Calculated properties

Q: What does DFT (r2SCAN) give for Sc2Ru4GaAl in P4/mmm?
A: The density of states within about 0.4 eV of the Fermi energy is 0.956 states/eV per atom.

Task: estimate the DFT (r2SCAN) result for a neutral vacant Nb site (site 1 of 5) in Nb14WFe in P4/mmm, no. 123 (32-atom simulation cell, with respect to the elemental phases).
Answer: E_form 3.01 eV

Task: estimate the PET-OMAD-S (machine-learned potential) result for In2Ag2Au2BiSb in Amm2, no. 38.
Answer: Debye temperature Θ_D from the average sound velocity 155.0 K

Q: What does optPBE-vdW give for the (100) face of BaCaZnP2 in Cmc21, no. 36 (6.3 Å thick film) (remark: doubtful: it includes the strain energy of another functional's geometry)?
A: The surface energy γ is 0.97 J m⁻².

Q: What does hybrid DFT (HSE06) give for Li replacing Fe in AgFe2GaTe4 in I-42m, no. 121 (site fraction 1/8) (remark: doubtful: the k-mesh, or the interpolation on it, may be too coarse)?
A: The net μ_spin per cell is 3.001 Bohr magnetons.

Q: What does DFT (PBEsol) give for the (100) face of ZnIn2SnSb4 in I-42m, no. 121 (6.4 Å thick film)?
A: The electron affinity (EA) is 4.69 eV.

Task: estimate the r2SCAN+D3(BJ)-ATM result for Sb substituting for Se in a sheet of InGaSeTe (1 in 9) (remark: doubtful).
Answer: vacuum work function 5.73 eV

Task: estimate the rVV10 result for Br replacing S (site 1 of 4) in ordered Hf0.5Zr0.5NbS4 in C2/m, no. 12 (site fraction 1/16).
Answer: ΔE_sub -0.58 eV

Q: What does vdW-DF3-opt2 give for ordered BaLa3Te1.5S2.5 in Imm2, no. 44?
A: The density of states within about 0.4 eV of the Fermi energy is 0.565 states/eV per atom.

Task: estimate the DFT (PBEsol) result for CrW5B8 in C2, no. 5.
Answer: mass per unit volume 13.47 g/cc, average nearest-neighbor distance ⟨d_NN⟩ 2.010 Å, lattice parameter a 4.366 Å, b-axis lattice constant 13.69 Å, c-axis length 4.365 Å and conventional unit cell angle β 91.67 °

Q: What does hybrid DFT (HSE06) give for a (010) film of TaMoSi (about 12 Å thick ({100} on the underlying tetragonal axes))?
A: The vacuum work function is 3.81 eV.

Q: What does DFT (r2SCAN) give for a neutral Bi antisite on the Zr site (site 1 of 2) in Zr3Ni4Bi2Sb2 in Fmm2, no. 42 (33-atom simulation cell, with respect to the elemental phases)?
A: The E_form is 3.58 eV.

Q: What does DFT (PBEsol) give for the (100) surface of ScPd2In7 in I4/mmm (4.5 Å film)?
A: The surface energy γ is 0.95 J m⁻².

Task: estimate the DFT (PBEsol) result for B replacing Si in eulytine (Bi4Si3O12) (site fraction 1/6).
Answer: net μ_spin per cell 0.991 Bohr magnetons and max. atomic spin moment m_s 0.102 Bohr magnetons

Q: What does DFT (r2SCAN) give for the (110) surface of TiV2Ir in F-43m (4.3 Å film)?
A: The density of states within about 0.2 eV of the Fermi energy is 1.077 states/eV per atom.

Q: What does r2SCAN+rVV10 give for a neutral vacant Zn site in Hg2Zn2OF6 in Fd-3m, no. 227 (cell size N_atoms = 44) (remark: doubtful: the moment doesn't fit the electron count, so bands are partly filled on this k-mesh)?
A: The net μ_spin per cell is 1.896 Bohr magnetons and the max. atomic spin moment m_s is 0.348 Bohr magnetons.

Task: estimate the optB88-vdW result for a neutral Y-on-In antisite in SrY3In4 in P4/mmm (32-atom cell).
Answer: density of states within about 0.4 eV of the Fermi energy 0.794 states/eV per atom

Q: What does PET-OMat-S (machine-learned potential) give for Ir2CuPd in F222, no. 22?
A: The compression modulus is 245 GPa.

Task: estimate the optB86b-vdW result for a neutral vacant O site in SnZrO3 in R-3, no. 148 (40-atom simulation cell, with respect to the elemental phases) (remark: doubtful: it includes the strain energy of another functional's geometry).
Answer: E_form 5.72 eV

Q: What does DFT (PBEsol) give for Mg3Sc4Hf in P4/mmm, no. 123?
A: The lowest Γ-point phonon frequency excluding acoustic modes (imaginary reported as negative) is 62.93 cm-1.

Q: What does PET-MAD-S 1.6 (machine-learned potential) give for Zr10ZnCdPb6 in P-31m?
A: The transverse sound velocity v_t of the polycrystalline aggregate is 2.414 km/s and the Debye temperature Θ_D from the average sound velocity is 282.6 K.

Task: estimate the DFT (r2SCAN) result for Cu substituting for Ag in RhAgTe4 in P2/m (1 in 4).
Answer: density of states within about 0.4 eV of the Fermi energy 0.329 states/eV per atom

Task: estimate the DFT (r2SCAN) result for Mn substituting for Au in BaLaAuTe3 in Cmcm (1 in 6).
Answer: lattice parameter a 4.576 Å, b-axis lattice constant 15.23 Å, c-axis length 11.91 Å, average distance from the dopant site to its 4 nearest neighbors 2.727 Å and relative change in mean atomic volume 0.337 %

Q: What does DFT (r2SCAN) give for the (001) face of Y3Ge2Si2 in C2/m, no. 12 (13.4 Å thick film)?
A: The vacuum work function is 2.94 eV.

Q: What does DFT (r2SCAN) give for Re replacing Ni (site 1 of 2) in SrNi4O8 in R-3m, no. 166 (site fraction 1/8) (remark: doubtful: it includes the strain energy of another functional's geometry)?
A: The ΔE_sub is -2.15 eV.

Task: estimate the SCAN+rVV10 result for the (0001) face of TaNi3 in R-3m, no. 166 (19.2 Å thick film).
Answer: density of states within about 0.2 eV of the Fermi energy 0.383 states/eV per atom

Task: estimate the DFT (r2SCAN) result for the (311) face of α′-Ag3In in Pm-3m, no. 221 (7.5 Å thick film).
Answer: average nearest-neighbor distance ⟨d_NN⟩ 2.823 Å, film thickness t from the outermost nuclear positions 6.196 Å and closest atom–atom distance 2.792 Å

Task: estimate the rMS-RPBEl result for Au4Si in C2221, no. 20 (remark: doubtful: it includes the strain energy of another functional's geometry).
Answer: heat of formation -0.06 eV atom⁻¹

Q: What does DFT (PBEsol) give for Ag2SnSe2Te in Cmc21?
A: The compression modulus is 49 GPa.

Task: estimate the r2SCAN+rVV10 result for a neutral Ta vacancy (site 2 of 2) in Ta2WSe2Te4 in P3m1 (36-atom cell) (remark: doubtful: the cells may differ in a second way, such as a distortion that only some of them made, so their differences needn't come from the stated change).
Answer: density of states within about 0.4 eV of the Fermi energy 0.400 states/eV per atom

Task: estimate the DFT (r2SCAN) result for the (110) face of V2MoPd in P4/mmm, no. 123 (6.5 Å thick film).
Answer: density of states within about 0.2 eV of the Fermi energy 0.945 states/eV per atom

Q: What does DFT-LDA give for a neutral Al antisite on the In site in ordered In0.5Al0.5BN2 in Pm, no. 6 (32-atom simulation cell, with respect to the elemental phases) (remark: doubtful: it includes the strain energy of another functional's geometry)?
A: The E_form is -3.48 eV.